Calculated properties

Crystal  Case  Functional  Remark  a_iso(⁶⁷Zn) [MHz]  Axial component (A∥ − A_iso)/2 of the ⁶⁷Zn hyperfine tensor [MHz]
ZnO  Ag_Zn, charge 0, spin 1/2, about C3v symmetry, nucleus: Zn with 4 O at 1.94 to 1.98 Å, 3.3 Å from the atom with the most spin, mean of 6 alike  HSE06  the isotropic part lacks core polarization  -1.55  -0.10